At the PBE+D3(BJ) level, rhombohedral Sb (external pressure of 4.5 GPa) (remark: doubtful) shows a DOS near E_F (about ±0.2 eV) of 0.152 states/eV per atom.
At the PBE level, Ni4SiGe3 (Pm) (+2% (001) biaxial strain) shows a DOS near E_F (about ±0.2 eV) of 0.298 states/eV per atom, an E_strained − E_unstrained of 7.200 meV atom⁻¹ and an average of the two in-plane principal stresses (tension taken as positive) of 4.099 GPa.
According to B3LYP, GeSiO4 (F-43m) (on the lattice of SnSiO4) has a calculated E_g^dir of 3.897 eV.
At the MACE-MPA-0+D3(BJ) (machine-learned potential) level, wurtzite BeTe shows an E_f of -0.29 eV per atom.
At the LDA level, CsPbFBr2 (P4/mmm) (-0.75% [110] uniaxial strain) shows a mean atomic volume of 32.3 Å3/atom.
At the SevenNet-0 (machine-learned potential) level, B1 CrN (-3% uniaxial deformation along [111], cell otherwise fixed) (remark: not the ground state) shows an E_strained − E_unstrained of 2.078 meV atom⁻¹ and a tension-positive uniaxial stress of -1.740 GPa.
According to HSE06@PBE, ZrGeO4 (P-4m2) (external pressure of 12 GPa) has a calculated E_g^dir of 2.823 eV.
According to PBEsol, the lanthanum ruthenium indium silicide La2Ru6InSi3 (Pmm2) (+3% [001] uniaxial strain) has a unit-cell edge length a of 3.670 Å, a cell parameter along the b axis of 5.545 Å, a cell parameter along the c axis of 10.33 Å, a mass density of 8.561 g/cm3, a mean nearest-neighbour distance of 2.560 Å and a shortest center-to-vertex distance in the La coordination polyhedron of 3.151 Å.
According to AM05, the magnesium zinc sulfide MgZn3S4 (P3m1) has a mean atomic volume of 20.1 Å3/atom.
At the PBE level, HfSi3O8 (C2) (+1.6% uniaxial strain along [001], other dimensions held) (remark: doubtful) shows a harmonic mean of the directional hole effective masses of 2.071 mₑ.
When ThBi2 (P4/nmm) is measured, a = 4.492 Å (C38). At the r2SCAN level, ThBi2 (P4/nmm) shows a unit-cell edge length a of 4.542 Å, a cell parameter along the c axis of 9.374 Å, a mass density of 11.16 g/cm3, a mean nearest-neighbour distance of 3.278 Å, a shortest center-to-vertex distance in the Th coordination polyhedron of 3.311 Å and a longest Th–X distance (X = first-shell neighbor) of 3.458 Å.
According to SCAN, HfTaTiSi6 (P2) has a DOS near E_F (about ±0.2 eV) of 0.264 states/eV per atom.
At the PBE level, the Ir-Au-Cd-Al compound IrAuCd4Al2 (R3m) shows a mean atomic volume of 20.4 Å3/atom.
At the SevenNet-0 (machine-learned potential) level, the hafnium zirconium sulfide HfZr3S8 (P-4m2) shows a lowest q = 0 optical phonon frequency ν_opt (minus sign if imaginary) of 26.22 1/cm.
At the r2SCAN level, the tin antimonide SnSb (P4/mmm) (-0.75% [110] uniaxial strain) shows a DOS near E_F (about ±0.2 eV) of 0.516 states/eV per atom, an E_strained − E_unstrained of 0.072 meV atom⁻¹ and a tension-positive uniaxial stress of -0.154 GPa.
According to BLYP, the Au-Ag-Sn compound Au2AgSn (P-6m2) has a DOS near E_F (about ±0.2 eV) of 0.472 states/eV per atom and a mean Fermi velocity ⟨v_F⟩ of 7.782 10⁵ m/s.
At the PBE level, an isolated sheet of WMoSTe3 (remark: doubtful) shows an electron affinity χ of 3.60 eV.
At the PBEsol level, LiBiO3 (R-3) shows an elastic constant C13 of 19.14 GPa, an elastic constant C33 of 83.56 GPa, an elastic constant C44 of 7.10 GPa and a Hill-averaged Poisson ratio of 0.361.
At the GFN1-xTB (tight binding) level, the tungsten molybdenum sulfide WMoS4 (Pm) shows a harmonic mean of the directional hole effective masses of 0.754 mₑ.
At the PW91 level, the tungsten molybdenum nitride WMoN2 (P-3m1) (-0.5% (0001) biaxial strain) shows a DOS near E_F (about ±0.2 eV) of 0.451 states/eV per atom and a mean Fermi velocity ⟨v_F⟩ of 7.210 10⁵ m/s.
In experiments on Ag2BaSnS4 (orthorhombic, I222), the band gap is 1.77 eV (single crystal). According to LDA, Ag2BaSnS4 (C2/m) has a calculated band gap of 0.00 eV.
According to WC, NbMo (Pm-3m) has a DOS near E_F (about ±0.4 eV) of 0.656 states/eV per atom.
According to PBE, Bi2Al4O9 (Pbam) has an electron band mass of 0.59 mₑ.
At the LDA (VWN) level, MgSiNSb (P3m1) (+2% [0001] uniaxial strain) shows a calculated band gap of 0.00 eV.
At the r2SCAN level, the lanthanum copper silicide LaCu2Si2 (I4/mmm) (remark: doubtful: it includes the strain energy of another functional's geometry) shows an E_f of -0.62 eV per atom.
According to LDA (VWN), the lutetium gadolinium oxide LuGdO3 (P3m1) has a net spin moment of 1.40 μ_B/atom.
According to PBE+D3(BJ), Re4S5Se3 (P3m1) has a mean atomic volume of 17.5 Å3/atom.
According to BLYP, the calcium strontium ruthenium oxide CaSrRu2O6 (Fm-3m) (remark: doubtful: it includes the strain energy of another functional's geometry) has an E_f of -1.86 eV per atom.
At the PBE level, the Y-Zr compound YZr3 (Pm-3m) shows a lowest q = 0 optical phonon frequency ν_opt (minus sign if imaginary) of 95.80 1/cm.
According to LDA, the tantalum vanadium oxide Ta3VO10 (Pm) (external pressure of 9 GPa) has a harmonic mean of the directional hole effective masses of 2.101 mₑ.
At the PBE level, the Mn-Fe-Pt-Ni compound MnFePtNi9 (P4mm) (-1% (110) biaxial strain) shows a unit-cell edge length a of 3.588 Å, a cell parameter along the c axis of 10.67 Å, a mass density of 10.09 g/cm3, a mean nearest-neighbour distance of 2.495 Å, a shortest center-to-vertex distance in the Fe coordination polyhedron of 2.477 Å and a longest Fe–X distance (X = first-shell neighbor) of 2.559 Å.
Experiment gives GaP (F-43m) a band gap of 2.26 eV (approximate). According to TASK, cubic GaP has a calculated band gap of 2.45 eV.